First-principles data

| Formula | Space group | System | Theory | Remark | Result |
|---|---|---|---|---|---|
| GaP (F-43m) with B on 3.12% of the Ga sites (7.7×10²⁰ cm⁻³) | - | periodic array of neutral dopants, at the undoped r2SCAN lattice, no spin-orbit coupling | HSE06 on r2SCAN geometries | this method missed its lab check | calculated dopant-induced band-gap change ΔE_g between host-derived band edges -0.034 eV |
| reaction Ir(EtCp)(chd)* → Ir(chd)* + (EtCp)* on Ir(211) precovered with 5.5 H per nm² | - | 1.82 nm² cell, chd: 1,3-cyclohexadiene | r2SCAN+rVV10//rev-vdW-DF2 | the same calculation in rev-vdW-DF2 missed its lab check on clean surfaces' barriers | transition-state energy relative to the gas-phase reactant -4.09 eV; difference in gas-referenced transition-state energy between the covered and clean surfaces (covered − clean) 1.49 eV |
| bare NiSi(010), in the setting Pnma, whose b is the shortest axis | - | C atom (in C4H9S; bonded to 2 H, C and S) of reacted BuSH (split into C4H9S (on Si) and H (on Si)), coverage 0.89 per nm² | PBEsol ΔSCF on r2SCAN+rVV10 geometries | not checked against measurements; the thin slab distorts; the surface is metastable, as it has a lower form; other products may be lower | core-level C 1s binding-energy shift (relative to C bonded to 2 H, C and S in gaseous BuSH, after adding the adsorbate-free surface's work function) -1.74 eV |
| elementary step SiH3Cl* → SiH3* + Cl* on RuSi(110) (CsCl structure, Ru/Si termination) precovered with 13.4 O nm⁻² | - | periodic surface cell of 0.97 square nanometres | rev-vdW-DF2 | the layer has a lower arrangement that the search missed; the barrier may be too high, as the path starts above the reactants' lowest state; the surface itself rearranges; counts from the reactant's rearranged layer; the top may be too high, as its layer is in a higher form than the reactant's; may include a further rebuilding of the surface | TS Si···Cl distance (bond cleavage) 2.44 Å; transition-state imaginary-mode wavenumber with immobile slab atoms, sign dropped 220 cm-1; net Bader charge of the adsorbate at the transition state -0.17 e; ΔZPE‡ (forward) -0.02 eV |
| elementary step HCOOH* → HCOO* + H* on O-covered Ru(0001) with 9.8 preadsorbed O atoms per nm² | - | periodic surface cell of 1.02 square nanometres | harmonic transition-state theory on r2SCAN+rVV10//rev-vdW-DF2 | the same calculation in rev-vdW-DF2 missed its lab check on clean surfaces' barriers | log10(k_f/s⁻¹) at 200 °C 5.2; log10(k_f/s⁻¹) at 300 °C 6.4; log10(k_f/s⁻¹) at 400 °C 7.3; log10 of the reverse rate coefficient in s⁻¹ per surface site at 300 °C, for unit coverages of the reacting species 3.1 |
| Zr substituting for Co at the coincidence interface of Si-terminated CoSi2(111) with Ta-terminated WC-type TaN(0001) | - | most energetically favourable site, 1 impurity atom per 0.86 nm², cell matching 7:12, misorientation 10.9°, strain on TaN -2.2%/-2.2% | DFT-r2SCAN | an idealized interface, with no sites tried inside the TaN | nearest Si neighbor distance of the Zr solute 2.59 Å; nearest Ta neighbor distance of the Zr solute 2.87 Å; nearest Co neighbor distance of the Zr solute 3.24 Å; net atomic charge of the Zr solute (Bader) 1.36 e; on-site moment of the Zr solute by Hirshfeld population analysis 0.00 Bohr magnetons; Voronoi cell volume of the Zr solute 17.3 Å3 |
| a free-standing (010) film of 6 cation layers cut from polar orthorhombic (Pca21) Hf0.5Zr0.5O2 | - | polar axis c, Hf and Zr in alternate planes, 2×1 cell, bare, doped with 1 Sr for Hf and 1 O vacancy per 53 Å² cell, dopants in the middle layers | one-shot HSE06 on r2SCAN+rVV10 orbitals and geometries | not checked against measurements; includes a lasting rearrangement of the host; includes a rearrangement of a face | E_sol vs. SrO (rock salt, consumed) and HfO2 (monoclinic, released) -0.025 eV per Sr |
| SiMe3(NHSiMe3) adsorbed on bare In0.5Ga0.5As(110) | - | intact molecule, surface coverage 0.51 nm^-2 | r2SCAN+rVV10 | the alloy is an ordered stand-in | net Bader charge of the adsorbate 0.04 e; vacuum energy level shift on adsorption -0.67 eV |
| β-Si3N4(0001) with 6.0 NH2 and 6.0 NH per nm² | - | etch step (*N)2(*NH)ZrF + HF(g) → (*N)2ZrF2···*NH2 (HF adding across the Zr-N back bond (to *NH); Zr in place of the reacting Si atom; the site also has a dative bond to *NH), 1.50 nm² cell | r2SCAN+rVV10 | this method missed its lab check on barriers | reaction barrier measured from the adsorbed initial state 0.61 eV; transition state energy E_TS referenced to the free reactants -0.20 eV; backward barrier 1.57 eV; overall barrier height (largest energy of any state relative to any preceding state) 0.61 eV |
| tetragonal Ru2Al3 | I4/mmm | S bound to the Ru vacancy, S coordinated by 4 Ru and 5 Al, one Al displaced from its site onto the Ru sublattice, vacancy formation energy included, S referenced to S2 gas and removed Ru to elemental Ru | DFT-r2SCAN | not checked against measurements | heat of solution without zero-point correction 1.04 eV; E_sol (with ZPE) 1.08 eV |
| beta-Ga2O3 | C2/m | N on O's site next to interstitial H, on the O site with 3 Ga neighbours at a mean 1.91 Å, net spin 1 μB at charge +3 and 0 μB at charge +2, in a metastable form at charge +2 | r2SCAN + one-dimensional multiphonon theory with HSE06 coupling | the pair isn't bound at some charges; other routes probably dominate; depends on where the coupling is taken; such values missed their lab check badly, and real capture can be far faster | σ_n (direct multiphonon, 300 K, q = +3) 7.7e-16 cm² |
| P21/c monoclinic phase of HfO2 with Sr dopants on 3.12% of cation sites and Ta co-dopants on 6.25% | - | zero stress, one Hf29Ta2SrO64 special quasirandom structure (SQS) | r2SCAN+rVV10 | - | orientationally averaged static dielectric constant, clamped cell 18.1; minimum principal value of the static relative permittivity tensor at fixed strain 14.6; middle principal static relative permittivity at fixed strain 19.0; largest principal static dielectric constant at fixed strain 20.6 |
| hydroxylated wurtzite ZnO(0001), with 5.6 bridging OH per nm² | - | reaction O-InMe(dmp)* + H2O → O-In(OH)(dmp)* + CH4 (co-reactant's ligand exchange; following O-H* + InMe2(dmp) → O-InMe(dmp)* + CH4; the grafted In is bonded to one O and one OH of the surface; dmp = 3-dimethylaminopropyl), 1.08 nm² cell | transition-state theory on RPBE//r2SCAN+rVV10 | r2SCAN+rVV10 missed its lab check on barriers; a higher saddle may lie on the way; other bonds change too; the polar slab has an unscreened field; the reference surface relaxed to a lower form | log10 k_ads→TS (k in s⁻¹) at 400 °C 7.4 |
| a 4-atom Co cluster on bare monoclinic ZrO2(-111) | - | lowest form found, unreacted with the surface | rev-vdW-DF2 | the same calculation in r2SCAN+rVV10 missed its lab check | energy per atom above the bulk-metal reference 1.90 eV; average energy per atom needed to remove all atoms of the cluster from the surface to vacuum as free atoms 3.27 eV; E_2 + E_2 − E_N (adsorbed clusters, N the total number of atoms) 2.20 eV |
| Mo(110) with one threefold-site O atom per two top-layer Mo atoms (2×1 periodicity) | - | surface Mo atom (bonded to 10 Mo, and to O of the adsorbate; 1.2 Å below the adsorbate-free surface's top heavy atom) beside reacted BuPO3H2 (split into C4H10O3P (on Mo) and H (on O)), adsorption density 0.55 nm⁻² | PBEsol ΔSCF on r2SCAN+rVV10 geometries | its lab check passed, but had no case like this; other products may be lower | Mo 3d5/2 BE (vs. E_F, one-point calibration to experiment) 227.76 eV; Mo 3d5/2 BE shift from the substrate signal -0.14 eV |
| disilicon dinitride oxide | - | struck O lattice atom, sinoite structure, c < b < a, PKA bonded to 2 Si, 200-atom supercell, 0 K, recoil along [-0.15 1 0.99], 64° from the direction to a bonded neighbor, impact parameter 0.7 Å with the O atom 3.3 Å ahead, single trajectory, PKA energy 15.7 eV | HSE06 on r2SCAN geometries | not checked against measurements | excess energy of the relaxed damaged cell over the undamaged cell 8.49 eV |